Ta [Im-3m, No. 229], freestanding 1.87 nm (110) film, 8 atomic layers by RPBE on rescaled r2SCAN geometries (remark: not checked against measurements) → energy per atom relative to the bulk crystal at 0 K 0.273 eV/atom, excess energy per unit nominal surface area at 0 K 2.22 J/m²